DFT results

r2SCAN+D3(BJ) predicts that C3H6O [P21/c] (at p = 3 GPa) has a longest distance from O to its first shell of neighbours of 1.217 Å and a change in volume of -15.52 %.
r2SCAN predicts that RhAgP2O8 [C2/m] (+3% biaxial strain in the (001) plane) has a longest distance from O to its first shell of neighbours of 1.572 Å and a strain normal to the (001) plane of -2.589 %.
HSE06 predicts that YBO2Se [Cmc21] has a longest distance from O to its first shell of neighbours of 1.388 Å.
HSE06+D3 gives C4H6N4O3Se2 [P-1] (at p = 3 GPa) a longest distance from O to its first shell of neighbours of 1.610 Å and a change in volume of -12.97 %.
r2SCAN predicts that Ta2MoO8 [Cmm2] (biaxially strained by +2.4% in the (100) plane) has a longest distance from O to its first shell of neighbours of 2.293 Å and a strain normal to the (100) plane of -1.370 %.
HSE06+D3 predicts that CO (carbon monoxide) [Pnma] (at p = 1 GPa) has a longest distance from O to its first shell of neighbours of 1.131 Å and a change in volume of -16.30 %.
r2SCAN predicts that Bi3SbO2S4 [Cm] (at p = 4.5 GPa) has a longest distance from O to its first shell of neighbours of 2.212 Å and a change in volume of -12.46 %.
r2SCAN+rVV10 gives C10HgMn2O10 [P-1] (biaxially strained by +3% in the (010) plane) a longest distance from O to its first shell of neighbours of 1.148 Å and a strain normal to the (010) plane of -1.911 %.
PBEsol gives Hf2TiSiO8 [Cmm2] (biaxially strained by -3% in the (001) plane) a longest distance from O to its first shell of neighbours of 2.075 Å and a strain normal to the (001) plane of 1.996 %.
PBEsol gives GdY3Cu2O8 [Amm2] a longest distance from O to its first shell of neighbours of 2.251 Å.
r2SCAN predicts that KLiZnO2 [C2/m] (uniaxially strained by +3.6% along [001]) has a longest distance from O to its first shell of neighbours of 2.115 Å and a mean transverse strain of -0.712 %.
HSE06 predicts that triclinic magnesium pyrovanadate (biaxially strained by +1.5% in the (001) plane) has a longest distance from O to its first shell of neighbours of 1.789 Å and a strain normal to the (001) plane of -1.720 %.
HSE06+D3 gives LiH3O2 [C2/m] (biaxially strained by +1.5% in the (001) plane) a longest distance from O to its first shell of neighbours of 1.002 Å and a strain normal to the (001) plane of -1.552 %.
HSE06 gives Ca2WSeO8 [P2/c] (uniaxially strained by +1.5% along [100]) a longest distance from O to its first shell of neighbours of 1.787 Å and a mean transverse strain of -0.478 %.
r2SCAN predicts that La4IrO7 [C2/m] (uniaxially strained by -4.5% along [010]) has a longest distance from O to its first shell of neighbours of 2.546 Å and a mean transverse strain of 1.558 %.
HSE06+D3 gives C3H3BrN2O3 [P21/m] (biaxially strained by -0.5% in the (100) plane) a longest distance from O to its first shell of neighbours of 1.440 Å and a strain normal to the (100) plane of 0.366 %.
rVV10 predicts that C26H17F2NO4 [P-1] has a longest distance from O to its first shell of neighbours of 1.463 Å.
HSE06+D3 predicts that C6H8O4 [P1] (biaxially strained by +3.6% in the (010) plane) has a longest distance from O to its first shell of neighbours of 1.436 Å.
r2SCAN gives M'-type lutetium tantalate (biaxially strained by -1.5% in the (010) plane) a longest distance from O to its first shell of neighbours of 1.973 Å and a strain normal to the (010) plane of 1.707 %.
HSE06 gives SrSnO3 [Imma] a longest distance from O to its first shell of neighbours of 2.056 Å.
r2SCAN predicts that Ti5VSn2O2 [Amm2] (at 9 GPa) has a longest distance from O to its first shell of neighbours of 2.072 Å and a change in volume of -5.511 %.
rVV10 predicts that C5H16N2O10P2 [P-1] has a longest distance from O to its first shell of neighbours of 1.722 Å.
r2SCAN+D3(BJ) gives C10H6O6 [C2/c] (at 3 GPa) a longest distance from O to its first shell of neighbours of 1.366 Å and a change in volume of -12.42 %.
HSE06 predicts that RbKC2O2 [Cmcm] (uniaxially strained by -1.5% along [010]) has a longest distance from O to its first shell of neighbours of 1.296 Å and a mean transverse strain of 0.241 %.
r2SCAN predicts that KAsHf2O6 [Amm2] has a longest distance from O to its first shell of neighbours of 2.235 Å.
r2SCAN+D3(BJ) gives C12H8O4S4 [C2221] (-2.4% biaxial strain in the (001) plane) a longest distance from O to its first shell of neighbours of 1.447 Å and a strain normal to the (001) plane of 1.391 %.
r2SCAN gives MgZn5O6 [C222] (biaxially strained by +0.8% in the (010) plane) a longest distance from O to its first shell of neighbours of 1.981 Å and a strain normal to the (010) plane of -1.263 %.
HSE06 gives GeO2 (germania) [C2/m] (uniaxially strained by -0.5% along [001]) a longest distance from O to its first shell of neighbours of 1.746 Å and a mean transverse strain of 0.180 %.
r2SCAN+D3(BJ) predicts that C18H10Cl2O2S2 [P-1] (at p = 2 GPa) has a longest distance from O to its first shell of neighbours of 1.225 Å and a change in volume of -9.823 %.
HSE06 predicts that thoreaulite (Ta2SnO6) (biaxially strained by -3% in the (010) plane) has a longest distance from O to its first shell of neighbours of 2.125 Å and a strain normal to the (010) plane of 2.517 %.
HSE06 predicts that N-niobium(V) oxide [C2/m] (biaxially strained by -2% in the (001) plane) (remark: doubtful: the result may have an error that comes from the set-up or the analysis) has a longest distance from O to its first shell of neighbours of 1.977 Å.
HSE06+D3 gives C4H10N2O2 [Pnma] a longest distance from O to its first shell of neighbours of 1.262 Å.